Q: What does r2SCAN give for TlOF (space group Imm2)?
A: The net magnetic moment is 0.00 μB/atom.

Task: estimate the r²SCAN+D4 result for IrBiOS2 (space group Pnma, #62).
Answer: net magnetic moment 0.00 μB/atom

Q: What does r2SCAN give for RbAuF4 (space group P4/mbm)?
A: The net magnetic moment is 0.00 μB/atom.

Task: estimate the PBE result for Sr2MnGaO5 (space group Ima2).
Answer: net magnetic moment 0.00 μB/atom

Task: estimate the HSE06 result for CuCs2F6 (space group I4/mmm, #139).
Answer: net magnetic moment 0.11 μB/atom

Task: estimate the PBE result for Co2HfSc2 (space group I4/mmm, #139).
Answer: net magnetic moment 0.00 μB/atom

Task: estimate the r2SCAN result for PbNiTh (space group F-43m, #216).
Answer: net magnetic moment 0.00 μB/atom

Q: What does r²SCAN+rVV10 give for Rh2MnSe4 (space group Cm, #8)?
A: The net magnetic moment is 0.00 μB/atom.

Task: estimate the HSE06 result for TaInSr2O6 (space group P21/c, #14).
Answer: net magnetic moment 0.00 μB/atom

Q: What does PBE give for NaLi(BF4)2 (space group P-3m1)?
A: The net magnetic moment is 0.00 μB/atom.

Q: What does r²SCAN+rVV10 give for SbP2Se3Cl3 (space group P31m, #157)?
A: The net magnetic moment is 0.00 μB/atom.

Q: What does r2SCAN give for AlMgRbF6 (space group Imma, #74)?
A: The net magnetic moment is 0.00 μB/atom.

Q: What does r2SCAN give for CaPtC4N4 (space group P4/mmm, #123)?
A: The net magnetic moment is 0.00 μB/atom.

Q: What does r²SCAN+rVV10 give for InTlBr2 (space group Pmmn, #59)?
A: The net magnetic moment is 0.00 μB/atom.

Task: estimate the r²SCAN+rVV10 result for Rb2Be2O3 (space group R-3c).
Answer: net magnetic moment 0.00 μB/atom

Task: estimate the r2SCAN result for Cr2ScRbO8 (space group C2/m, #12).
Answer: net magnetic moment 0.00 μB/atom